First-principles data

With SOGGA, we obtain for carbon substituting for nitrogen (CN) (site 2 of 5) in In₃Ga₃N₅As [P3m1] (1 in 20) a substitution energy of 2.29 eV.